Simulation summary

crystal  symmetry  system  theory  remark  result
BiInCa₂N  P4/mmm, No. 123  -  HISS  -  density of states within about 0.4 eV of the Fermi level 0.157 states/eV per atom
Al₂CoHf (001)  Cmcm, No. 63  thickness t = 9.9 Å  mBEEF  -  work function 4.07 eV
Zr4RuRh  P4/mmm  -  rMS-RPBEl  -  density of states within about 0.2 eV of the Fermi level 0.782 states/eV per atom
Zn₂Ag₂SrBa  P3̄m1, No. 164  neutral vacant Zn site (Va_Zn), 24-site supercell  DFT-HSE06  -  density of states within about 0.4 eV of the Fermi level 0.559 states/eV per atom
ZrCu₂STe₂  P1̄, No. 2  neutral Zr on the Cu site (Zr_Cu) (next to 1 Cu, 2 S, 2 Te and 2 Zr), 24-site supercell  DFT-PBEsol  doubtful  net spin moment of the cell 0.094 μB; largest spin moment on one atom 0.018 μB
Tl2ReCl2Br4  C2/m  (110) surface, 11.5 Å film  DFT-HSE06  not the ground state  net magnetic moment 0.33 μB per atom
GaPdZr₂  P4/mmm, No. 123  -  DFT-PBEsol  doubtful  mean Fermi velocity 3.921 10⁵ m/s
AuNi₈  I4/mmm, No. 139  -  mBEEF  -  density of states within about 0.4 eV of the Fermi level 1.107 states/eV per atom; spin polarisation near the Fermi level -74.02 %; largest spin moment on one atom 0.796 μB
Zn₂AuPd₆  -  slab model of the (010) surface, ~11 Å thick ({001} of the parent tetragonal lattice), outermost Pd replaced by Cu  DFT-r2SCAN  -  density of states within about 0.2 eV of the Fermi level 0.355 states/eV per atom
Nb₃CN₂ (001)  Immm, No. 71  thickness t = 9.4 Å  DFT-r2SCAN  -  density of states within about 0.2 eV of the Fermi level 0.454 states/eV per atom
Tl4SSe  C2/m  -  DFT-r2SCAN  -  computed band gap 0.00 eV
HgAg₂Se₂  P1̄, No. 2  Au-on-Ag substitution (Au_Ag), substituted fraction x = 1/14  rMS-RPBEl  doubtful: it includes the strain energy of another functional's geometry  substitution energy 0.00 eV